one adsorbed bismuth atom at a step with a triangular microfacet (B type) on the (111) surface of gold; r2SCAN+rVV10 (remark: this method missed its lab check on barriers); upper-terrace diffusion barrier (hopping): 0.104 eV; ledge diffusion barrier, hopping at the foot of the step: 0.454 eV; barrier for adatom descent by rolling over the step edge, from the upper-edge site: 0.633 eV; saddle-point energy for hopping down the step relative to the terrace-diffusion saddle point: 0.385 eV; activation energy for step descent via the exchange mechanism, starting at the upper edge: 0.167 eV; Schwoebel barrier for exchange at the step edge (descent saddle less terrace saddle): -0.081 eV
one adsorbed zirconium atom at a step with a triangular microfacet (B type) on the (111) surface of aluminum; r2SCAN+rVV10 (remark: this method missed its lab check on barriers; the adatom is metastable, as it's lower once it enters or rearranges the surface); upper-terrace diffusion barrier (hopping): 0.241 eV; ledge diffusion barrier, hopping at the foot of the step: 0.192 eV; barrier for adatom descent by rolling over the step edge, from the upper-edge site: 0.992 eV; saddle-point energy for hopping down the step relative to the terrace-diffusion saddle point: 1.009 eV; activation energy for step descent via the exchange mechanism, starting at the upper edge: 0.013 eV; Schwoebel barrier for exchange at the step edge (descent saddle less terrace saddle): 0.031 eV
one adsorbed zirconium atom at a step with a triangular microfacet (B type) on the (0001) surface of hafnium; DFT-PBEsol (remark: the same calculation in r2SCAN+rVV10 missed its lab check on barriers); upper-terrace diffusion barrier (hopping): 0.032 eV; barrier for adatom descent by rolling over the step edge, from the upper-edge site: 1.440 eV; saddle-point energy for hopping down the step relative to the terrace-diffusion saddle point: 1.411 eV; activation energy for step descent via the exchange mechanism, starting at the upper edge: 0.122 eV; Schwoebel barrier for exchange at the step edge (descent saddle less terrace saddle): 0.094 eV
a single Mn adatom at an A step (with a square microfacet) of Pd(111); RPBE (remark: the same calculation in r2SCAN+rVV10 missed its lab check on barriers; the slab's magnetism may be an artefact); upper-terrace diffusion barrier (hopping): 0.098 eV; ledge diffusion barrier, hopping at the foot of the step: 0.383 eV; barrier for adatom descent by rolling over the step edge, from the upper-edge site: 0.510 eV; saddle-point energy for hopping down the step relative to the terrace-diffusion saddle point: 0.498 eV; activation energy for step descent via the exchange mechanism, starting at the upper edge: 0.222 eV; Schwoebel barrier for exchange at the step edge (descent saddle less terrace saddle): 0.210 eV
a single Rh adatom at a B step (with a triangular microfacet) of Zn(0001); r2SCAN+rVV10 (remark: this method missed its lab check on barriers; probably depends on the cell's size); upper-terrace diffusion barrier (hopping): 1.087 eV
one adsorbed molybdenum atom at a step with a triangular microfacet (B type) on the (0001) surface of magnesium; r2SCAN+rVV10 (remark: this method missed its lab check on barriers; the adatom is metastable, as it's lower once it enters or rearranges the surface; functionals disagree on its spin); upper-terrace diffusion barrier (hopping): 0.028 eV; ledge diffusion barrier, hopping at the foot of the step: 0.165 eV; barrier for adatom descent by rolling over the step edge, from the upper-edge site: 0.486 eV; saddle-point energy for hopping down the step relative to the terrace-diffusion saddle point: 0.359 eV; activation energy for step descent via the exchange mechanism, starting at the upper edge: 0.022 eV; Schwoebel barrier for exchange at the step edge (descent saddle less terrace saddle): -0.105 eV
single Nb adatom at a step along the close-packed direction of Nb(110); DFT-PBEsol (remark: the same calculation in r2SCAN+rVV10 missed its lab check on barriers); upper-terrace diffusion barrier (hopping): 0.252 eV; ledge diffusion barrier, hopping at the foot of the step: 0.373 eV; barrier for adatom descent by rolling over the step edge, from the upper-edge site: 1.596 eV; saddle-point energy for hopping down the step relative to the terrace-diffusion saddle point: 1.099 eV; activation energy for step descent via the exchange mechanism, starting at the upper edge: 0.266 eV; Schwoebel barrier for exchange at the step edge (descent saddle less terrace saddle): -0.231 eV
single zirconium adatom at an A-type step, with its square microfacet, on Ag(111); DFT-PBEsol (remark: the same calculation in r2SCAN+rVV10 missed its lab check on barriers; the adatom is metastable, as it's lower once it enters or rearranges the surface; functionals disagree on its spin); upper-terrace diffusion barrier (hopping): 0.030 eV; ledge diffusion barrier, hopping at the foot of the step: 0.369 eV; barrier for adatom descent by rolling over the step edge, from the upper-edge site: 0.932 eV; saddle-point energy for hopping down the step relative to the terrace-diffusion saddle point: 1.021 eV; activation energy for step descent via the exchange mechanism, starting at the upper edge: 0.020 eV; Schwoebel barrier for exchange at the step edge (descent saddle less terrace saddle): 0.110 eV
one adsorbed iridium atom at a step with a triangular microfacet (B type) on the (111) surface of platinum; r2SCAN+rVV10 (remark: this method missed its lab check on barriers; functionals disagree on its spin; the slab's magnetism may be an artefact); upper-terrace diffusion barrier (hopping): 0.307 eV; ledge diffusion barrier, hopping at the foot of the step: 0.764 eV; barrier for adatom descent by rolling over the step edge, from the upper-edge site: 0.705 eV; saddle-point energy for hopping down the step relative to the terrace-diffusion saddle point: 0.168 eV; activation energy for step descent via the exchange mechanism, starting at the upper edge: 0.353 eV; Schwoebel barrier for exchange at the step edge (descent saddle less terrace saddle): -0.184 eV
stepped Ir(100) surface with a single Ta adatom at a close-packed step; r2SCAN+rVV10 (remark: this method missed its lab check on barriers); upper-terrace diffusion barrier (hopping): 1.565 eV; ledge diffusion barrier, hopping at the foot of the step: 1.047 eV; barrier for adatom descent by rolling over the step edge, from the upper-edge site: 2.287 eV; saddle-point energy for hopping down the step relative to the terrace-diffusion saddle point: 1.005 eV; activation energy for step descent via the exchange mechanism, starting at the upper edge: 1.288 eV; Schwoebel barrier for exchange at the step edge (descent saddle less terrace saddle): 0.006 eV
single Cu adatom at an Ru-substituted B-type step of Cu(111), with every second edge atom replaced by Ru; RPBE (remark: the same calculation in r2SCAN+rVV10 missed its lab check on barriers; the added element's arrangement is assumed); upper-terrace diffusion barrier (hopping): 0.061 eV; saddle-point energy for hopping down the step relative to the terrace-diffusion saddle point: -0.005 eV
single tin adatom at an A-type step, with its square microfacet, on Os(0001); RPBE (remark: the same calculation in r2SCAN+rVV10 missed its lab check on barriers); upper-terrace diffusion barrier (hopping): 0.094 eV; ledge diffusion barrier, hopping at the foot of the step: 0.524 eV; barrier for adatom descent by rolling over the step edge, from the upper-edge site: 0.026 eV; saddle-point energy for hopping down the step relative to the terrace-diffusion saddle point: 0.040 eV
single chromium adatom at an A-type step, with its square microfacet, on Co(0001); r2SCAN+rVV10 (remark: this method missed its lab check on barriers; functionals disagree on its spin); upper-terrace diffusion barrier (hopping): 0.093 eV; ledge diffusion barrier, hopping at the foot of the step: 0.201 eV; barrier for adatom descent by rolling over the step edge, from the upper-edge site: 0.502 eV; saddle-point energy for hopping down the step relative to the terrace-diffusion saddle point: 0.531 eV; activation energy for step descent via the exchange mechanism, starting at the upper edge: 0.388 eV; Schwoebel barrier for exchange at the step edge (descent saddle less terrace saddle): 0.417 eV
stepped Mo(110) surface with a single Zn adatom at a close-packed step; DFT-PBEsol (remark: the same calculation in r2SCAN+rVV10 missed its lab check on barriers); upper-terrace diffusion barrier (hopping): 0.251 eV; ledge diffusion barrier, hopping at the foot of the step: 0.348 eV; barrier for adatom descent by rolling over the step edge, from the upper-edge site: 0.495 eV; saddle-point energy for hopping down the step relative to the terrace-diffusion saddle point: 0.320 eV
single nickel adatom at an A-type step, with its square microfacet, on Rh(111); r2SCAN+rVV10 (remark: this method missed its lab check on barriers; the slab's magnetism may be an artefact); upper-terrace diffusion barrier (hopping): 0.189 eV; ledge diffusion barrier, hopping at the foot of the step: 0.600 eV; activation energy for step descent via the exchange mechanism, starting at the upper edge: 0.552 eV; Schwoebel barrier for exchange at the step edge (descent saddle less terrace saddle): 0.463 eV
one adsorbed tin atom at a step with a triangular microfacet (B type) on the (0001) surface of ruthenium; r2SCAN+rVV10 (remark: this method missed its lab check on barriers; the program warned about an electronic state; the slab's magnetism may be an artefact); upper-terrace diffusion barrier (hopping): 0.139 eV; barrier for adatom descent by rolling over the step edge, from the upper-edge site: 0.537 eV; saddle-point energy for hopping down the step relative to the terrace-diffusion saddle point: 0.553 eV; activation energy for step descent via the exchange mechanism, starting at the upper edge: 0.689 eV; Schwoebel barrier for exchange at the step edge (descent saddle less terrace saddle): 0.705 eV